At the r2SCAN meta-GGA level, Ruddlesden-Popper La2CoO4 in I4/mmm, no. 139 (remark: doubtful) shows a density of states within about 0.2 eV of the Fermi level of 0.112 states/eV per atom, a spin polarisation near the Fermi level of -33.85 % and a largest spin moment on one atom of 2.322 μB. In experiments on La2CoO4 (phase not stated), the ordered moment is 2.9 μB (single crystal, for Co, same in both magnetic phases, not corrected for zero-point reduction, neutron diffraction).